Simulation summary

GGA-PBEsol predicts that the (010) surface of Zr6IrCu5 (Cmmm) (20.4 Å film) has a N(E) within ~0.2 eV of E$_{F}$ of 0.993 states/eV per atom.
SG4 gives a (100)-oriented surface of intermetallic HfTi$_{2}$Ga$_{2}$ (#127) (10.8 Å film) a N(E) within ~0.2 eV of E$_{F}$ of 1.223 states/eV per atom.